Simulation summary

Within harmonic transition-state theory on optB88-vdW//rev-vdW-DF2, the reaction Ni(tmeda)(C2H5)Cl* + H* → Ni(tmeda)Cl* + C2H6* on Al-terminated NiAl(100) (tmeda: tetramethylethylenediamine) (remark: the same calculation in rev-vdW-DF2 missed its lab check on barriers; a bond is so stretched that an adsorbate may be little more than its pieces; a pose with a barely broken bond is lower; an earlier saddle may be higher) is found to have a log10 of the forward rate constant in s⁻¹ (200 °C, per site at unit coverages) of 13.0, a log10 of the forward rate constant in s⁻¹ (300 °C, per site at unit coverages) of 13.1 and a log10 of the forward rate constant in s⁻¹ (400 °C, per site at unit coverages) of 13.1.

a free-standing HfO2 slab (parent phase: polar orthorhombic Pca21, orientation: (100), cation layers: 6) (polar axis c, 1×2 cell, bare, doped with 2 Sc for Hf and 1 O vacancy per 51 Å² cell, dopants in the outermost cation layer) was studied in LDA on r2SCAN+rVV10 geometries (remark: not checked against measurements), where its solution energy (taking up bixbyite Sc2O3 and giving off monoclinic HfO2) equals -0.203 eV per Sc and its change on doping in the vacuum-level step (face near the dopants minus far face) equals -0.42 eV.

A fluorine interstitial defect neighboring phosphorus replacing nitrogen (F_i–P_N) in wurtzite GaN (#186) (net spin 0 μB at charge +1 and 1 μB at charge 0) was studied in DFT-HSE06 (remark: one charge is never the lowest (negative U); such energies were too low in their lab check), where its vertical photoionization energy (electron release from charge 0) equals 3.05 eV and its vertical emission energy if radiative (hole capture at charge 0) equals 0.17 eV.

Within r2SCAN molecular dynamics, one impact of a neutral 25 eV Ar atom on α-cristobalite SiO2 (101) with 4.9 Q3 silanols/nm², after 2.5 HF/nm² was added (incident along the normal, aimed at a point 0.1 Å from the highest Si atom, on a line that passes 0.65 Å from F 0.4 Å above the top and 0.10 Å from Si 1.1 Å below the top, slab at 0 K, depths below the host's highest atom, negative above it) (remark: the total energy wasn't well conserved; one trajectory, not a mean) is found to have a kinetic energy of the slab (at 1.2 fs) of 0.00 eV, a kinetic energy of the slab (at 7.1 fs) of 0.00 eV, a kinetic energy of the slab (at 13 fs) of 0.06 eV, a kinetic energy of the slab (at 20.4 fs) of 4.00 eV, a kinetic energy of the slab (at 30.8 fs) of 13.40 eV and a kinetic energy of the slab (at 43.4 fs) of 12.96 eV.

Within r2SCAN+rVV10//rev-vdW-DF2, CH3CH2OH* → CH3CH2O* + H* on Ru(0001) precovered with 2.9 PF3/nm² (1.02 nm² cell) (remark: the same calculation in rev-vdW-DF2 missed its lab check on clean surfaces' barriers) is found to have an activation barrier from the adsorbed reactant of 0.91 eV, a reverse activation barrier from the separately adsorbed products of 1.55 eV and an energy of the transition state less that on the clean surface, both relative to the gas of -0.03 eV.

Within DFT-r2SCAN, antimony replacing silicon (Sb_Si) in sinoite (Si2N2O) (net spin 0 μB at charge +1 and 1 μB at charge 0) (remark: such energies were too low in their lab check) is found to have a vertical emission energy if radiative (electron capture at charge +1) of 1.60 eV, a vertical photoionization energy (electron release from charge 0) of 4.87 eV, a vertical emission energy if radiative (hole capture at charge 0) of 0.76 eV and a vertical photoionization energy (hole release from charge +1) of 4.03 eV.

the cleavage of the In–O bond of the indium silicate cluster model In(OH)2(H2O)-OSi(OH)3 by HF2⁻ in water (3 further explicit waters, etchant at 1 mol/L, a path on which the metal first binds the new group) was studied in ωB97M-V/C-PCM//B3LYP-D4 (remark: this method missed its lab check; includes the metal's uptake of water; the metal may hold too few waters; forms with a further bridge, which can be much lower, were left out), where its Gibbs energy of the reactant complex relative to the separated reactants (25 °C) equals -59.1 kJ/mol, its Gibbs energy of the first transition state relative to the separated reactants (In-F forms, 25 °C) equals -39.2 kJ/mol, its Gibbs energy of the first intermediate relative to the separated reactants (with the bond whole and a new group other than water on the metal, 25 °C) equals -80.1 kJ/mol, its Gibbs energy of the second transition state relative to the separated reactants (In-F forms, 25 °C) equals -52.1 kJ/mol, its Gibbs energy of the second intermediate relative to the separated reactants (with the bond whole and a new group other than water on the metal, 25 °C) equals -86.5 kJ/mol and its Gibbs energy of the third transition state relative to the separated reactants (2 H transfers, 25 °C) equals -62.6 kJ/mol.

the reactant adduct in the vapor-phase protolysis step Sc(OH)Br2 + H2O → Sc(OH)2Br + HBr (singlet) was studied in ωB97X-D3(BJ), where its Sc-Br distance (bond that the reaction breaks) equals 2.48 Å, its Sc-Br Mayer bond order (bond that the reaction breaks) equals 0.93, its H-O distance (bond that the reaction breaks) equals 0.97 Å, its H-O Mayer bond order (bond that the reaction breaks) equals 0.94, its Sc-O distance (bond that the reaction forms) equals 2.21 Å and its Sc-O Mayer bond order (bond that the reaction forms) equals 0.36.

Within LAK on r2SCAN geometries, a Ga atom (bonded to 4 O; 2.65 Å from the defect) at interstitial H (charge -1; as H on metal; nearest metals Ga at 1.5 Å, Zn at 2.2 Å, Ga at 2.7 Å, Ga at 3.2 Å and Zn at 3.7 Å) in amorphous Ga-Zn mixed oxide with a molar Ga-to-Zn ratio of 2:1 (remark: such values missed their lab check; a learned potential made the glass; usually not the lowest form at this charge) is found to have a quadrupole coupling C_Q of ⁷¹Ga of 14.7 MHz.

Within rev-vdW-DF2, an ordered monolayer of the amine C18H39N (R-NH2 → RNH2*, R = octadecyl) on bare β-Ga2O3(010) (1.46 molecules per nm², 1 per cell) (remark: this kind of calculation missed its lab check) is found to have a monolayer thickness (from the uncoated surface's top atom to the molecules', not counting H) of 7.5 Å.

Within r2SCAN+rVV10 on rescaled r2SCAN geometries, Cl trapped at a vacancy of Ti in TiC (Fm-3m) (Cl next to 5 Ti and 6 C, host C displaced off the lattice sites, including the vacancy's formation, Cl taken from HCl with release of H2, removed Ti referred to the pure element) (remark: not checked against measurements) is found to have a solution energy (without zero-point energy) of 6.89 eV and a solution energy (with zero-point energy from r2SCAN) of 6.91 eV.

Within LAK on r2SCAN geometries, an O atom (bonded to 1 In, 2 Ga and 1 Zn; 3.69 Å from the defect) at an O vacancy holding two H (charge +2; as one H on metal and a hydroxyl; the missing O was bonded to 2 In and 1 Ga; nearest metals Ga at 1.8 Å, In at 2.1 Å, In at 2.5 Å, Ga at 2.9 Å and Zn at 3.1 Å) in amorphous oxide with a metal composition of In:Ga:Zn = 2:3:1 (remark: such values missed their lab check; a learned potential made the glass) is found to have a quadrupole coupling C_Q of ¹⁷O of -1.32 MHz.

Within DFT-r2SCAN, He migration by the interstitial mechanism in Ti2AlC (P63/mmc) (at the highest saddle for diffusion within the (001) plane, He next to 1 Ti and 2 Al) (remark: rough, from a coarse k-mesh) is found to have a relaxation volume of 3.1 Å³.

Within r2SCAN+rVV10//rev-vdW-DF2, the reaction Rh(CH2CHCHCH2)Cp(g) + 1/2 CH3OH(g) → Rh(s) + CpH(g) + CH2CHCHCH2(g) + 1/2 HCHO(g) (remark: this method missed its lab check, putting depositions too far uphill) is found to have an electronic reaction energy of 0.66 eV, a reaction free energy with each gas at 1 bar (200 °C) of -0.30 eV, a reaction free energy with each gas at 1 bar (300 °C) of -0.48 eV and a reaction free energy with each gas at 1 bar (400 °C) of -0.65 eV.

an extra Ge atom in organosilicate glass (SiCOH) whose bridges are one-quarter CH2 (charge +1, Fermi level at mid-gap, mean over cells' lowest sites) was studied in r2SCAN+rVV10 on r2SCAN geometries (remark: not checked against measurements; the glass is a bond-switching model), where its solution energy (against bulk Ge) equals 3.24 eV and its solution energy (against a free Ge atom) equals -0.82 eV.

the gas-phase reaction MoCp2 + Si(OH)(CH3)(OSiH3)2 → MoH(OSi(CH3)(OSiH3)2)Cp2 (second reactant: a molecular model of a silanol beside a methyl; surface modeled: a low-k organosilicate) was studied in PBE0-D3(BJ)//ωB97X-D3(BJ) (remark: not checked against measurements), where its reaction enthalpy at 298 K equals -115.4 kJ/mol.

Interstitial nitrogen diffusion in RuO2 (#136) (at rest N takes a site of O and pushes that atom out, under 1 bar of N2, as if the solution stayed dilute and no compound formed) was studied in r2SCAN + harmonic transition-state theory (remark: not checked against measurements; run without spin, though r2SCAN would give the crystal moments), where its log10 of the permeability in atoms/(m s) (100 °C) equals -53.4, its log10 of the permeability in atoms/(m s) (400 °C) equals -21.4 and its log10 of the permeability in atoms/(m s) (800 °C) equals -6.5.

An O atom (bonded to 1 In, 1 Ga and 1 Zn at 1.85 to 2.17 Å) in amorphous oxide with a metal composition of In:Ga:Zn = 3:2:1 (defect-free, quenched sample 6) was studied in LAK on r2SCAN geometries (remark: such values missed their lab check; a learned potential made the glass), where its quadrupole coupling C_Q of ¹⁷O equals 4.58 MHz.

Within DFT-r2SCAN, cubic BN (F-43m) with Ge on 1.56% of the N sites (1.3×10²¹ cm⁻³) (periodic array of neutral dopants, at the undoped r2SCAN lattice, site symmetry 3m, no spin-orbit coupling) (remark: not checked against measurements; another form is close in energy, and other methods may prefer it) is found to have a calculated mean energy of the second-lowest majority-spin impurity band in the gap (above the valence band edge) of 1.74 eV, a calculated bottom of the second-lowest majority-spin impurity band in the gap (above the valence band edge) of 1.60 eV, a calculated top of the second-lowest majority-spin impurity band in the gap (above the valence band edge) of 1.94 eV, a filling of the second-lowest majority-spin impurity band in the gap of 100 %, a share on Ge of the second-lowest majority-spin impurity band in the gap of 33 % and a share on Ge's neighbors of the second-lowest majority-spin impurity band in the gap of 27 %.

Within r2SCAN molecular dynamics, the recoil ejection of O from the surface of fluorinated bixbyite-phase In2O3 (111) surface with 3.4 bridging F per nm² (kick along the outward normal to the O atom, which has 3 O-In bonds to the surface and lies 0.63 Å below the highest atom, 1.78 nm² cell at 0 K, one trajectory after a recoil of 6.958 eV) is found to have a kinetic energy of the O along the normal (at 5.99 fs) of 6.10 eV, a kinetic energy of the O along the normal (at 12.8 fs) of 3.95 eV, a kinetic energy of the O along the normal (at 20.12 fs) of 2.18 eV, a kinetic energy of the O along the normal (at 31.84 fs) of 1.26 eV, a kinetic energy of the O along the normal (at 46.86 fs) of 0.72 eV and a kinetic energy of the O along the normal (at 67.73 fs) of 0.42 eV.

Within optB88-vdW on rev-vdW-DF2 geometries, an ordered monolayer of the phosphonic acid C7H9O3P (R-PO(OH)2 → RPO3H* + ½ H2, R = benzyl) on clean Ag(111) (4.63 molecules per nm², 2 per cell) (remark: not checked against measurements) is found to have a reaction energy per molecule (from the uncoated surface and the gas, negative if favourable) of -1.82 eV.

Within LAK on r2SCAN geometries, InGaZnO4 (space group R3m) with 4% Ge substitution on the In sublattice (4.9×10²⁰ cm⁻³) (crystal with Ga and Zn in separate layers, periodic array of neutral dopants, at the undoped r2SCAN lattice, no spin-orbit coupling) (remark: not checked against measurements) is found to have a Fermi level above the conduction band edge of 0.759 eV.

Within r2SCAN+rVV10, the etch reaction LaCl3(s) + 2 H2(g) → LaH2Cl(g) + 2 HCl(g) of LaCl3 in its bulk form (P63/m) is found to have an overall reaction energy per atom removed of 8.49 eV.

Zinc replacing tin (Zn_Sn) in rutile SnO2 (net spin 2 μB at charge 0 and 1 μB at charge -1) was studied in DD-r2SCAN (remark: the same atoms are lower as another defect), where its transition level above valence band (0/-1) equals 1.68 eV and its transition level below conduction band (0/-1) equals 2.31 eV.